gaseous Co(acac)(CO)⁻, doublet, anion of: (acetylacetonato)(carbonyl)cobalt / ωB97X-D3(BJ) / shortest centre–ligand Co–O bond distance 2.040 Å / largest Co–O separation between centre and ligand 2.166 Å / distance from central Co to ligand C 1.685 Å / smallest carbon–cobalt–oxygen angle 125 degrees / θ_max(C–Co–O) 149 degrees / O-Co-O bond angle 86 degrees